Formula; Symmetry; System; Functional; Remark; Result
diamond cubic Si; Fd-3m, no. 227; complex of gallium on a lattice site and indium on a lattice site, total magnetic moment 1 μB for q = -1 and 0 μB for q = -2; DFT-HSE06; "the pair isn't bound at some charges; such values missed their lab check"; emission linewidth at 0 K for hole capture by the -2 charge state 0.15 eV
antiparallel MgCl2-on-PtS2 bilayer along the AbC AcB → AbC BaC sliding path; -; atomic planes listed from the bottom, A/B/C for anions, layers strained to share one in-plane unit cell; optB86b-vdW; "not checked against measurements; this method probably binds layers somewhat too strongly"; "areal interlayer binding energy of the AbC AcB stacked bilayer 17.87 meV Å⁻²; ΔE_slide out of the AbC AcB stacking configuration 13.19 meV per unit cell; sliding barrier per area out of AbC AcB stacking 1.195 meV Å⁻²; ΔE_slide out of the AbC BaC stacking configuration 11.25 meV per unit cell"
AlN; P63mc; recoiling Al atom, wurtzite structure, bonded to 4 N, 192-atom cell at 0 K, kicked about 3° off [0001], 3° from pointing at a bonded neighbour, on a line that passes 0.1 Å from the N atom 1.9 Å ahead; r2SCAN molecular dynamics; -; "maximum PKA displacement at a recoil energy of 35.7 eV 1.23 Å; maximum PKA displacement at a recoil energy of 42.8 eV 1.32 Å; maximum PKA displacement at a recoil energy of 51.4 eV 1.43 Å; maximum PKA displacement at a recoil energy of 61.6 eV 1.55 Å; maximum PKA displacement at a recoil energy of 74 eV 1.70 Å; maximum PKA displacement at a recoil energy of 88.7 eV 1.91 Å"
monoclinic Ga2O3; -; complex of substitutional hafnium on the gallium site and substitutional magnesium on the gallium site, charge 0, on the Ga site with 6 O at 1.94 to 2.07 Å, atom: Hf with 6 O at 1.97 to 2.19 Å, part of the defect; DFT-r2SCAN; -; ground-state partial charge on hafnium from Bader analysis 2.64 e
(0001)-oriented LaF3 surface; -; ligand transfer F* + B(CH3)3 → CH3* + BF(CH3)2, which hands CH3 to a top La atom (originally bonded to 9 F), 1.33 nm² surface cell; HSE06-D3(BJ)//r2SCAN+rVV10; "r2SCAN+rVV10 missed its lab check on barriers; a higher saddle may lie on the way; a lower path may exist; the barrier may be largely the molecule's release from another site; the saddle covers only a later part of the step"; "activation barrier relative to the adsorbed state 1.97 eV; TS energy relative to separated reactants 1.21 eV; maximum energy climb along the path through desorption, from any state to a later one 2.11 eV"
uncovered (0001) surface of the hexagonal phase of La2O3; -; ordered monolayer of the amine C4H11N (R-NH2 → RNH2*, R = butyl), packing density 3.74 molecules/nm², 2 per supercell; r2SCAN+rVV10 on rev-vdW-DF2 geometries; "this kind of calculation missed its lab check; such changes were mostly too negative"; work function change upon coating (vacuum level shift, no band bending) -1.17 eV
conversion of surface-bound H2O to surface-bound OH and one H adatom on Ir(211) with acac preadsorbed at an areal density of 1.6 nm⁻²; -; 1.82 nm² cell, acac: acetylacetonate; harmonic transition-state theory on r2SCAN+rVV10//rev-vdW-DF2; "the same calculation in rev-vdW-DF2 missed its lab check on clean surfaces' barriers; the layer rearranges into a lower form than its reference; the layer has a lower arrangement that the search missed; counts from the reactant's rearranged layer; the top may be too high, as its layer is in a higher form than the reactant's; the search may have missed a lower arrangement of the layer"; "log10 of the rate constant of the forward reaction in s⁻¹ at 200 °C 6.4; log10 of the rate constant of the forward reaction in s⁻¹ at 300 °C 7.6; log10 of the rate constant of the forward reaction in s⁻¹ at 400 °C 8.4"
the aqueous cleavage of the Si-Si bond of SiF3-SiH(SiH3)2 (a cluster model of silicon) by HF2⁻; -; 3 further explicit waters, etchant at 1 mol/L, associative path; LC-ωPBE-D3(BJ)/SMD//B3LYP-D4; "this method missed its lab check; the change with temperature is unreliable"; log10 of the per-bond transition state theory rate in s⁻¹ at 80 °C in 1 M etchant 2.5
defect-free freestanding 1H-WS2 monolayer with one Se atom on it; -; TS geometry for crossing the membrane; r2SCAN+rVV10; "bonds of the sheet break open; new bonds form within the sheet"; "distance from the midplane of the sheet 0.25 Å; Bader net charge Q_Se -0.12 e; Se magnetic moment integrated in the PAW sphere 0.00 Bohr magnetons; smallest separation between the guest selenium and any sulfur atom of the host sheet 2.27 Å; smallest separation between the guest selenium and any tungsten atom of the host sheet 2.43 Å; maximum displacement magnitude u_max among sheet atoms 1.40 Å"
slab model of the monoclinic ZrO2 (-111) surface (P21/c, free-standing, 6 cation layers); -; with 2 H2O taken up on each face, doped with 1 Si for Zr per 44 Å² cell, dopants in the middle layers; r2SCAN+rVV10; not checked against measurements; "effective coordination number averaged over Si sites 4.0; mean silicon bond length ⟨d⟩ 1.668 Å; average net Bader charge per Si atom 3.19 e; mean Δ(bond vector) far from dopants 0.06 Å"
Br/Al(110) at a coverage of 17.8 atoms/nm²; -; recoil ejection of Br from the surface, PKA: outermost Br with 1 Br–Al bond to the surface, direction: outward normal, cell: 0.90 nm², temperature: 0 K; DFT-r2SCAN; this method missed its lab check on differences between elements' cohesive energies; unrelaxed binding energy of Br (cost of removal as a neutral atom, all atoms fixed) 3.88 eV
MgZnO2, Pmc2₁ phase, with 6.25% of Zn replaced by Si (1.3 × 10^21 cm^-3); -; ordered alloy supercell, periodic charge-neutral doping, pristine r2SCAN lattice constants, SOC not included; TASK on r2SCAN geometries; not checked against measurements; "doped-to-undoped band velocity ratio at the Fermi surface, corrected for supercell band folding 0.99; spectral weight of the band crossing E_F after unfolding 93 %; Si-derived fraction of the band at the Fermi level E_F 0.8 %; percentage contribution of the replaced atom to the undoped band at the Fermi level 2.0 %"